{"compound": "ilmenite-type ZnGeO3", "space_group": "R-3", "method": "HSE06", "calculated band gap [eV]": 4.44}
{"compound": "LaYO4", "space_group": "Cm", "method": "HISS", "remark": "doubtful: the k-points may have missed a band edge, or a crossing of bands", "calculated band gap [eV]": 6.54}
{"compound": "AuAg4", "system": "(10-11) film, about 10 Å thick ({733} on the underlying cubic axes)", "method": "HSE06", "calculated band gap [eV]": 0.00}
{"compound": "Bi2Ge4NbO12Ta", "space_group": "P1, triclinic", "method": "LDA", "remark": "doubtful: the cells may differ in a second way, such as a distortion that only some of them made, so their differences needn't come from the stated change", "calculated band gap [eV]": 1.76}
{"compound": "CaCd2Cu9", "system": "(100)-oriented film, thickness ≈ 8 Å, Zn substituted for the outermost Cd", "method": "r²SCAN", "calculated band gap [eV]": 0.00}
{"compound": "Ag2I6Rh", "space_group": "R-3, rhombohedral", "method": "HSE06+D3(BJ)", "calculated band gap [eV]": 0.00}
{"compound": "AsCo2Te2", "space_group": "P63/mmc, hexagonal", "system": "2D form, 2 ML", "method": "r2SCAN+D3(BJ)", "calculated band gap [eV]": 0.00}
{"compound": "Pd2Te3", "space_group": "P-3m1", "method": "r²SCAN", "calculated band gap [eV]": 0.00}